DFT results

| Formula | Symmetry | Method | Result |
|---|---|---|---|
| Zr3HfN | Pm-3m | MACE-MPA-0 (machine-learned potential) | bulk modulus 134 GPa |
| Mo3FeB4 | Pm | HISS | net moment 0.49 μB per atom |
| ZnSiSb2 | I-42d | GGA-PBEsol | energy of formation 0.05 eV per atom |
| Ga3ZnPd2Ir4Fe2Ti4 | Fmm2 | v2-sregTM | calculated band gap 0.00 eV |